Computed values

- low-density a-InGaZnO₄ model with ρ = 5.53 g·cm⁻³, In atom (with a share of the trapped electrons; neighbours O at 2.11, 2.17, 2.21 and 2.54 Å; nearest metal Zn at 2.73 Å; 1.75 Å from the defect) at an O vacancy holding one H (charge -1; as H on metal; the missing O was bonded to 3 In and 1 Ga; nearest metals Zn at 1.4 Å, In at 1.8 Å, In at 2.3 Å, Ga at 3.0 Å and Ga at 3.5 Å): r2SCAN (remark: not checked against measurements; a learned potential made the glass; metals trap two of the electrons, and in HSE06 such forms are almost never as stable as charge +1; includes a lasting rearrangement of the glass; without the cell's charged background, about 0.2 eV higher per unit of positive charge; with the core hole its sign may differ) initial-state In 1s binding-energy shift (relative to its element's mean in the defect-free film) 0.30 eV, initial-state In 1s binding-energy shift (relative to the same atom without the defect) 0.41 eV